Calculated properties

formula  space group  system  method  remark  formation energy [eV/atom]  measured
As1 Fe2 I1  P-6m2  -  PET-OMat-S (machine-learned potential)  -  0.18  -
Bi1 O6 Sr2 Ta1  Pmm2  -  vdW-DF-C09  doubtful: it includes the strain energy of another functional's geometry  -2.66  -
Al1 As3 Lu2  P-6m2  -  PET-MAD-S 1.6 (machine-learned potential)  -  -1.03  -
ordered Hf0.6Zr0.4O2  I4/mmm  -  MACE-MPA-0 (machine-learned potential)  -  -3.58  -
RuFe5Pt2  Cmmm  -  DFT-PBE  -  -0.01  -
K2 Nb1 O6 V1  Pm  -  DFT-PBEsol  -  -2.43  -
ordered W0.25Mo0.75O3  Pm  -  rev-vdW-DF2  -  -2.11  -
Pb1 Si1 Sn1  P3m1  -  PET-MAD-S 1.6 (machine-learned potential)  -  0.34  -
Si4 Ti2 W3  C2/m  -  MACE-MPA-0 (machine-learned potential)  -  -0.25  -
Al1 As6 B5  P-62m  -  SevenNet-0 (machine-learned potential)  doubtful: it includes the strain energy of another functional's geometry  0.38  -
Ni1 Sn2 Zn1  P-3m1  -  TPSS  doubtful: it includes the strain energy of another functional's geometry  -0.15  -
beta1-PdZn  -  -  MS2  -  -0.58  -
HfV3O8  Pm  -  PW91  doubtful: it includes the strain energy of another functional's geometry  -2.69  -
Hf4 S2 Se3 Te3  P3m1  -  PBE+D3(BJ)  -  -1.22  -
O6 Pb2 Sc1 V1  P4/mmm  -  DFT-PBEsol  -  -2.11  -
4H-ZnS  -  starting from P63mc structure 2  optB88-vdW  doubtful: it includes the strain energy of another functional's geometry  -0.97  ZnS (phase not stated): formation enthalpy = -202.9 kJ/mol (298 K)
HfMoN2  P-6m2  -  DFT (LDA)  doubtful: it includes the strain energy of another functional's geometry  -1.48  -
Mn1 Ru1 Sn4  I422  -  SevenNet-0 (machine-learned potential)  -  -0.12  -
N7 Nb2 Ti5  C2/m  38% unlike-species pairs, C2/m ordering  DFT-PBE  -  -1.51  -
SnO2  C2/c  -  DFT-PBE  -  -1.38  SnO2 (tetragonal, P42/mnm): formation enthalpy = -580.7 kJ/mol (298 K)
Hg1 I1  P6_3mc  -  SevenNet-0 (machine-learned potential)  doubtful: it includes the strain energy of another functional's geometry  -0.14  Hg2I2 (I4/mmm): formation enthalpy = -121.34 kJ/mol (298 K)
C1 Nb1 Si1 V1  R3m  -  LAK  doubtful: it includes the strain energy of another functional's geometry  -0.36  -
N2 W1 Zr1  P6_3/mmc  -  DFT (LDA)  doubtful: it includes the strain energy of another functional's geometry  -1.37  -
Ga6 La1  P4/nbm  -  DFT-PBEsol  -  -0.40  -
Al1 Fe2 Mo1  I4/mmm  -  PET-OMat-S (machine-learned potential)  -  -0.19  -
Ga2AlAs2Sb  P3m1  -  DFT (r2SCAN)  -  -0.39  -
Ge2SSe  Pm  -  DFT-PBEsol  doubtful: it includes the strain energy of another functional's geometry  -0.26  -
Ag1 Sn2  I4/mmm  -  DFT-PBEsol  -  0.00  -
Rb2Mg2SbBi  P4mm  -  DFT-PBE  -  -0.53  -
O6 Sc1 Y3  P3m1  -  DFT-PBE  doubtful: it includes the strain energy of another functional's geometry  -3.46  -
beta-SnSe  -  -  PET-OMat-S (machine-learned potential)  doubtful: it includes the strain energy of another functional's geometry  -0.43  formation enthalpy = -94.5 kJ/mol (β, 298 K)
Hf1 S2 Se2 W1  P3m1  -  DFT (r2SCAN)  doubtful: it includes the strain energy of another functional's geometry  -1.04  -